Task: estimate the HSE06 result for amorphous Al40.5Si27.5Y26Ti6 oxide (remark: a learned potential made the glass).
Answer: calculated gap with tail states 4.81 eV